{"formula": "La2ScInO", "sg": "P4/mmm, tetragonal", "xc": "HSE06", "calculated band gap [eV]": 0.00}
{"formula": "PdNi2Sn4", "sg": "R-3m, rhombohedral", "case": "at 12 GPa", "xc": "HSE06", "calculated band gap [eV]": 0.00}
{"formula": "MnP-type palladium monogermanide", "xc": "HSE12s", "calculated band gap [eV]": 0.00}
{"formula": "SrLuAuS3", "sg": "Cmcm", "xc": "HSE06", "calculated band gap [eV]": 2.62}
{"formula": "Li2PbSSe2", "sg": "Cmc21", "xc": "rSCAN", "calculated band gap [eV]": 1.16}
{"formula": "CsPdO6I", "sg": "P312, trigonal", "xc": "LDA", "calculated band gap [eV]": 1.72}
{"formula": "Al3BP4", "sg": "P-4m2, tetragonal", "case": "in the unit cell of Ga3BP4", "xc": "HSE06", "calculated band gap [eV]": 1.69}
{"formula": "ZrCu3S4", "sg": "P-43m, cubic", "xc": "HSE12s+SOC", "calculated band gap [eV]": 0.00}
{"formula": "Ti6Al2P", "sg": "P-62m, hexagonal", "xc": "HSE06", "calculated band gap [eV]": 0.00}
{"formula": "Ba2SCl2", "sg": "P-3m1, trigonal", "xc": "r2SCAN+D3(BJ)", "calculated band gap [eV]": 3.82}
{"formula": "Ba3SrGe2Te8", "sg": "Pm", "xc": "HSE06", "calculated band gap [eV]": 1.18}
{"formula": "PbAg2SiS3Se", "sg": "P1, triclinic", "xc": "HISS", "calculated band gap [eV]": 2.57}